First-principles data

## Li₂Zn₂AsP (P4̄m2, No. 115)
PBEsol results
alloy formation enthalpy from the F4̄3m parent compounds LiZnP and LiZnAs: 4.717 meV atom⁻¹